ScGeNbO6 (P2_1/c) by r2SCAN meta-GGA → volume 10.8 Å³ per atom
Sr4CuO5 (Immm) by r2SCAN meta-GGA → volume 15.6 Å³ per atom
BiSb2Se5 (P2_1/m) by r²SCAN+rVV10 → volume 28.0 Å³ per atom
WMo2O7 (P2_12_12_1) by r²SCAN+rVV10 → volume 11.3 Å³ per atom
Al2HfN3 (P-3m1) by r2SCAN meta-GGA → volume 9.4 Å³ per atom
PtGaSbS6 (P2/c), ISPIN = 1 by r²SCAN+rVV10 → volume 20.7 Å³ per atom
MnAlZrO5 (P2_1/c) by r²SCAN+U → volume 10.3 Å³ per atom
CsBeVS3 (C222_1) by r2SCAN meta-GGA → volume 26.7 Å³ per atom
MgZr(BO3)2 (R-3) by r2SCAN meta-GGA → volume 9.9 Å³ per atom
Si3S4 (P2_12_12_1) by r2SCAN meta-GGA → volume 25.5 Å³ per atom
Ag5SbPON (P1) by r²SCAN+rVV10 → volume 16.9 Å³ per atom
Ba2Ag2PbBi2Mg2Te6 (R-3m) by r²SCAN+rVV10 → volume 34.0 Å³ per atom